DFT (r2SCAN) gives hexagonal Ni2ScSi in P6_3/mmc, hexagonal a principal component of the electric field gradient at the scandium site of -2.29 ×10²¹ V/m², an EFG asymmetry parameter η at the Sc site of 0.00, a magnitude of the Sc quadrupole coupling constant of 12.2 MHz, a max. NQR freq. (Sc) of 2.61 MHz, a principal component of the electric field gradient at the nickel site of -2.02 ×10²¹ V/m² and an EFG asymmetry parameter η at the Ni site of 0.00.